Compound  Symmetry  System  Method  Average lattice thermal conductivity at 300 K from the Boltzmann transport equation (PBEsol) [W m-1 K-1]  Lattice thermal conductivity along the least conductive direction at 300 K (BTE, PBEsol) [W m-1 K-1]  κ_L,max/κ_L,min at 300 K from the PBEsol phonon BTE  Average fractional linewidth Γ/ω at T = 300 K from the phonon BTE with PBEsol force constants [%]  Ratio of off-diagonal to total phonon thermal conductivity at 300 K in a PBEsol BTE calculation [%]
Bi2O2S  Pnnm  temperature: 300  Boltzmann equation in PBEsol  2.26  1.52  1.74  6.23  13.02
ordered ZnSe0.2S0.8  I-4m2  temperature: 300  Boltzmann equation in PBEsol  18.25  15.35  1.28  1.46  0.93